First-principles data

Q: What does r2SCAN give for an In atom (bonded to 5 O and 1 H; to 6 O without the defect; 2.06 Å from the defect) (the higher in shift of 2 such) at an O vacancy holding two H (charge 0; as two H on metals; the missing O was bonded to 3 In and 1 Ga; nearest metals Ga at 1.7 Å, In at 2.1 Å, In at 2.3 Å, In at 2.6 Å and Zn at 3.4 Å) in amorphous InGaZnO4 (remark: not checked against measurements; a learned potential made the glass; with the core hole its sign may differ)?
A: The initial-state chemical shift of the In 1s binding energy from its mean in the defect-free film is 0.37 eV and the initial-state chemical shift of the In 1s XPS binding energy from the same atom's defect-free value is 0.49 eV.

Q: What does r2SCAN give for an In atom (bonded to 5 O; 2.89 Å from the defect) at interstitial H (charge -1; as H on metal; nearest metals In at 1.8 Å, In at 2.0 Å, In at 2.9 Å, Zn at 3.0 Å and Zn at 3.0 Å) in amorphous oxide with a metal composition of In:Ga:Zn = 1:1:2 (remark: not checked against measurements; a learned potential made the glass; usually not the lowest form at this charge; includes a lasting rearrangement of the glass; without the cell's charged background, about 0.2 eV higher per unit of positive charge; with the core hole its sign may differ)?
A: The initial-state chemical shift of the In 1s binding energy from its mean in the defect-free film is -0.15 eV and the initial-state chemical shift of the In 1s XPS binding energy from the same atom's defect-free value is -0.02 eV.